Simulation summary

We ran EAM (force field) on Au$_2$WTa$_5$ (space group P$\bar{4}$m2, #115) and found that its B$_0$ is 200 GPa.
We ran MACE-MPA-0 (machine-learned potential) on AlKC$_2$O$_6$ (space group R$\bar{3}$, #148) and found that its B$_0$ is 57 GPa.
We ran GGA-PBEsol on Zn4Cu3Ag (space group R-3m) and found that its B$_0$ is 127 GPa.
When AlScGe (space group C2/m, #12) is calculated with PET-OMAD-S (machine-learned potential), the B$_0$ is 88 GPa.